DFT-HSE06 run on Ir3Pt4Cu [#123] finished: single-crystal elastic constant C33 = 364.5 GPa, single-crystal elastic constant C44 = 138.4 GPa, Poisson's ratio (Voigt–Reuss–Hill average) = 0.322, speed of sound (longitudinal, polycrystalline) = 4.606 km s⁻¹, aggregate shear-wave velocity V_S = 2.362 km s⁻¹, θ_D from elastic constants = 324.3 K
DFT-PBEsol run on Na2HgSnSe4 [#121] finished: single-crystal elastic constant C33 = 73.28 GPa, single-crystal elastic constant C44 = 8.45 GPa, Poisson's ratio (Voigt–Reuss–Hill average) = 0.334
DFT-HSE06 run on Al2Se3 [#109] finished: single-crystal elastic constant C33 = 46.23 GPa, single-crystal elastic constant C44 = 19.28 GPa, Poisson's ratio (Voigt–Reuss–Hill average) = 0.241, speed of sound (longitudinal, polycrystalline) = 3.827 km s⁻¹, aggregate shear-wave velocity V_S = 2.234 km s⁻¹, θ_D from elastic constants = 243.3 K
DFT-HSE06 run on CrSi2-type TaGe2 finished: single-crystal elastic constant C33 = 442.8 GPa, single-crystal elastic constant C44 = 115.8 GPa, Poisson's ratio (Voigt–Reuss–Hill average) = 0.208, speed of sound (longitudinal, polycrystalline) = 5.423 km s⁻¹, aggregate shear-wave velocity V_S = 3.292 km s⁻¹, θ_D from elastic constants = 430.1 K
DFT-PBEsol run on SrNi2Si2 [#139] finished: single-crystal elastic constant C33 = 105.3 GPa, single-crystal elastic constant C44 = 64.97 GPa, Poisson's ratio (Voigt–Reuss–Hill average) = 0.247, speed of sound (longitudinal, polycrystalline) = 5.415 km s⁻¹, aggregate shear-wave velocity V_S = 3.139 km s⁻¹, θ_D from elastic constants = 410.2 K
DFT-r2SCAN run on Mg2GeTe4 [#121], at the lattice parameters of Mg2SiTe4 finished: single-crystal elastic constant C33 = 28.60 GPa, single-crystal elastic constant C44 = 17.08 GPa, Poisson's ratio (Voigt–Reuss–Hill average) = 0.331, speed of sound (longitudinal, polycrystalline) = 2.996 km s⁻¹, aggregate shear-wave velocity V_S = 1.504 km s⁻¹, θ_D from elastic constants = 154.1 K
DFT-HSE06 run on RbBeAs [#194], at the lattice parameters of RbBeP finished: single-crystal elastic constant C33 = 95.65 GPa, single-crystal elastic constant C44 = 21.14 GPa, Poisson's ratio (Voigt–Reuss–Hill average) = 0.242, speed of sound (longitudinal, polycrystalline) = 5.022 km s⁻¹, aggregate shear-wave velocity V_S = 2.931 km s⁻¹, θ_D from elastic constants = 343.6 K
vdW-DF run on HfTaAl [P63/mmc] finished: single-crystal elastic constant C33 = 306.5 GPa, single-crystal elastic constant C44 = 53.13 GPa, Poisson's ratio (Voigt–Reuss–Hill average) = 0.296, speed of sound (longitudinal, polycrystalline) = 4.485 km s⁻¹, aggregate shear-wave velocity V_S = 2.412 km s⁻¹, θ_D from elastic constants = 301.0 K
DFT-PBEsol run on TiNi4S4 [#121] finished: single-crystal elastic constant C33 = 168.8 GPa, single-crystal elastic constant C44 = 41.64 GPa, Poisson's ratio (Voigt–Reuss–Hill average) = 0.359, speed of sound (longitudinal, polycrystalline) = 5.932 km s⁻¹, aggregate shear-wave velocity V_S = 2.784 km s⁻¹, θ_D from elastic constants = 377.3 K
DFT-r2SCAN run on Co5Mo3 [#123] (remark: not the ground state) finished: single-crystal elastic constant C33 = 247.4 GPa, single-crystal elastic constant C44 = 140.1 GPa, largest atomic spin magnetic moment = 1.673 μB, Poisson's ratio (Voigt–Reuss–Hill average) = 0.377
DFT-PBEsol run on Pt5Sn2 [#123] finished: single-crystal elastic constant C33 = 253.7 GPa, single-crystal elastic constant C44 = 82.19 GPa, Poisson's ratio (Voigt–Reuss–Hill average) = 0.346, speed of sound (longitudinal, polycrystalline) = 4.176 km s⁻¹, aggregate shear-wave velocity V_S = 2.026 km s⁻¹, θ_D from elastic constants = 261.9 K
DFT-r2SCAN run on Ti2Ir3Ru3 [P-3m1] finished: single-crystal elastic constant C33 = 436.1 GPa, single-crystal elastic constant C44 = 103.5 GPa, Poisson's ratio (Voigt–Reuss–Hill average) = 0.325, speed of sound (longitudinal, polycrystalline) = 5.464 km s⁻¹, aggregate shear-wave velocity V_S = 2.783 km s⁻¹, θ_D from elastic constants = 383.1 K
DFT-r2SCAN run on ScCu3P2 [#164], at the lattice parameters of YCu3P2 finished: single-crystal elastic constant C33 = 98.40 GPa, single-crystal elastic constant C44 = 22.35 GPa, Poisson's ratio (Voigt–Reuss–Hill average) = 0.400, speed of sound (longitudinal, polycrystalline) = 4.565 km s⁻¹, aggregate shear-wave velocity V_S = 1.865 km s⁻¹, θ_D from elastic constants = 255.5 K
DFT-PBEsol run on Sc3Cu2Ag3 [#189] (remark: doubtful) finished: single-crystal elastic constant C33 = 113.8 GPa
DFT-r2SCAN run on CuTi2Sb3 [#115], at the lattice parameters of CuTa2Sb3 finished: single-crystal elastic constant C33 = 167.1 GPa, single-crystal elastic constant C44 = 47.38 GPa, Poisson's ratio (Voigt–Reuss–Hill average) = 0.265, speed of sound (longitudinal, polycrystalline) = 4.904 km s⁻¹, aggregate shear-wave velocity V_S = 2.772 km s⁻¹, θ_D from elastic constants = 340.0 K
DFT-r2SCAN run on LaZrSbO6 [#149] finished: single-crystal elastic constant C33 = 149.1 GPa, single-crystal elastic constant C44 = 57.72 GPa, Poisson's ratio (Voigt–Reuss–Hill average) = 0.321, speed of sound (longitudinal, polycrystalline) = 6.100 km s⁻¹, aggregate shear-wave velocity V_S = 3.130 km s⁻¹, θ_D from elastic constants = 427.8 K
DFT-r2SCAN run on Ni6AlGaSi4 [#191] finished: single-crystal elastic constant C33 = 365.1 GPa, single-crystal elastic constant C44 = 78.29 GPa, Poisson's ratio (Voigt–Reuss–Hill average) = 0.279, speed of sound (longitudinal, polycrystalline) = 7.013 km s⁻¹, aggregate shear-wave velocity V_S = 3.885 km s⁻¹, θ_D from elastic constants = 549.7 K
DFT-PBEsol run on Pt5Au [#189] finished: single-crystal elastic constant C33 = 358.9 GPa, single-crystal elastic constant C44 = 30.54 GPa, Poisson's ratio (Voigt–Reuss–Hill average) = 0.409, speed of sound (longitudinal, polycrystalline) = 3.943 km s⁻¹, aggregate shear-wave velocity V_S = 1.547 km s⁻¹, θ_D from elastic constants = 209.7 K
DFT-PBEsol run on Zr2V2C3N [#166] finished: single-crystal elastic constant C33 = 430.4 GPa, single-crystal elastic constant C44 = 197.8 GPa, Poisson's ratio (Voigt–Reuss–Hill average) = 0.255, speed of sound (longitudinal, polycrystalline) = 8.621 km s⁻¹, aggregate shear-wave velocity V_S = 4.947 km s⁻¹, θ_D from elastic constants = 747.5 K
DFT-r2SCAN run on KBiZr2O6 [#146] finished: single-crystal elastic constant C33 = 161.0 GPa, single-crystal elastic constant C44 = 61.94 GPa, Poisson's ratio (Voigt–Reuss–Hill average) = 0.235, speed of sound (longitudinal, polycrystalline) = 5.564 km s⁻¹, aggregate shear-wave velocity V_S = 3.273 km s⁻¹, θ_D from elastic constants = 444.2 K
DFT-PBEsol run on Sr4BaO5 [I4/m] finished: single-crystal elastic constant C33 = 170.1 GPa, single-crystal elastic constant C44 = 48.88 GPa, Poisson's ratio (Voigt–Reuss–Hill average) = 0.251, speed of sound (longitudinal, polycrystalline) = 5.487 km s⁻¹, aggregate shear-wave velocity V_S = 3.165 km s⁻¹, θ_D from elastic constants = 401.6 K
DFT-PBEsol run on Cr4Zn2CN [#164] finished: single-crystal elastic constant C33 = 326.1 GPa, single-crystal elastic constant C44 = 122.8 GPa, Poisson's ratio (Voigt–Reuss–Hill average) = 0.242, speed of sound (longitudinal, polycrystalline) = 7.029 km s⁻¹, aggregate shear-wave velocity V_S = 4.099 km s⁻¹, θ_D from elastic constants = 615.6 K
DFT-r2SCAN run on CsPdO6I [#149] finished: single-crystal elastic constant C33 = 61.46 GPa, single-crystal elastic constant C44 = 12.88 GPa, Poisson's ratio (Voigt–Reuss–Hill average) = 0.309, speed of sound (longitudinal, polycrystalline) = 4.269 km s⁻¹, aggregate shear-wave velocity V_S = 2.245 km s⁻¹, θ_D from elastic constants = 287.6 K
DFT-PBEsol run on MgCdRh8Zn4Si2 [#139] finished: single-crystal elastic constant C33 = 263.2 GPa, single-crystal elastic constant C44 = 106.8 GPa, Poisson's ratio (Voigt–Reuss–Hill average) = 0.301, speed of sound (longitudinal, polycrystalline) = 5.659 km s⁻¹, aggregate shear-wave velocity V_S = 3.022 km s⁻¹, θ_D from elastic constants = 422.9 K
DFT-r2SCAN run on MgTlO6Cl [#149] finished: single-crystal elastic constant C33 = 193.6 GPa, single-crystal elastic constant C44 = 16.74 GPa, Poisson's ratio (Voigt–Reuss–Hill average) = 0.365, speed of sound (longitudinal, polycrystalline) = 5.362 km s⁻¹, aggregate shear-wave velocity V_S = 2.473 km s⁻¹, θ_D from elastic constants = 374.3 K
DFT-HSE06 run on Ta4V3 [P6/mmm] finished: single-crystal elastic constant C33 = 338.1 GPa, single-crystal elastic constant C44 = 73.35 GPa, Poisson's ratio (Voigt–Reuss–Hill average) = 0.376, speed of sound (longitudinal, polycrystalline) = 4.721 km s⁻¹, aggregate shear-wave velocity V_S = 2.105 km s⁻¹, θ_D from elastic constants = 280.1 K
DFT (LDA) run on SrTlO6Br [#149] finished: single-crystal elastic constant C33 = 95.34 GPa, single-crystal elastic constant C44 = 38.40 GPa, Poisson's ratio (Voigt–Reuss–Hill average) = 0.331, speed of sound (longitudinal, polycrystalline) = 4.767 km s⁻¹, aggregate shear-wave velocity V_S = 2.398 km s⁻¹, θ_D from elastic constants = 331.8 K
DFT-HSE06 run on Lu9Al3SO2 [P-3m1] finished: single-crystal elastic constant C33 = 126.4 GPa, single-crystal elastic constant C44 = 38.53 GPa, Poisson's ratio (Voigt–Reuss–Hill average) = 0.317, speed of sound (longitudinal, polycrystalline) = 3.802 km s⁻¹, aggregate shear-wave velocity V_S = 1.967 km s⁻¹, θ_D from elastic constants = 237.0 K
Hartree-Fock run on TlHF2 [#194] finished: single-crystal elastic constant C33 = 25.05 GPa, single-crystal elastic constant C44 = 1.92 GPa, Poisson's ratio (Voigt–Reuss–Hill average) = 0.395, speed of sound (longitudinal, polycrystalline) = 2.089 km s⁻¹, aggregate shear-wave velocity V_S = 0.871 km s⁻¹, θ_D from elastic constants = 104.0 K
DFT-r2SCAN run on TaWNb2Si4As4 [I4mm] finished: single-crystal elastic constant C33 = 343.6 GPa, single-crystal elastic constant C44 = 108.3 GPa, Poisson's ratio (Voigt–Reuss–Hill average) = 0.224, speed of sound (longitudinal, polycrystalline) = 6.220 km s⁻¹, aggregate shear-wave velocity V_S = 3.711 km s⁻¹, θ_D from elastic constants = 486.0 K
DFT-PBEsol run on Ca4Zn2N2BiSb [#123] finished: single-crystal elastic constant C33 = 128.1 GPa, single-crystal elastic constant C44 = 62.38 GPa, Poisson's ratio (Voigt–Reuss–Hill average) = 0.216, speed of sound (longitudinal, polycrystalline) = 4.990 km s⁻¹, aggregate shear-wave velocity V_S = 3.003 km s⁻¹, θ_D from elastic constants = 365.1 K
DFT-r2SCAN run on Cs2SnBr4I2 [#139] finished: single-crystal elastic constant C33 = 14.84 GPa, single-crystal elastic constant C44 = 8.01 GPa, Poisson's ratio (Voigt–Reuss–Hill average) = 0.270, speed of sound (longitudinal, polycrystalline) = 2.054 km s⁻¹, aggregate shear-wave velocity V_S = 1.154 km s⁻¹, θ_D from elastic constants = 111.7 K